Task: estimate the DD-PBE0 on HSE06 geometries result for a Ru_{Al} center in AlN (charge 0, spin 1/2, about C1 symmetry, nucleus: Al with 4 N at 1.88 to 1.91 Å, 3.21 Å from the atom with the most spin).
Answer: quadrupole coupling constant CQ(²⁷Al) 3.06 MHz and net unpaired spin inside the atomic Voronoi polyhedron 0.003 electrons

Q: What does PBEsol on HSE06 geometries give for Ga on Al's site next to a vacancy of Al in theta-Al2O3 (space group C2/m) (charge -2, spin 1/2, on the Al site with 4 O at a mean 1.77 Å and the Al site with 4 O at a mean 1.77 Å, about C1 symmetry, nucleus: Al with 6 O at 1.81 to 2.09 Å, part of the defect, 6.33 Å from the atom with the most spin)?
A: The quadrupole coupling constant CQ(²⁷Al) is -11.0 MHz and the net unpaired spin inside the atomic Voronoi polyhedron is 0.000 electrons.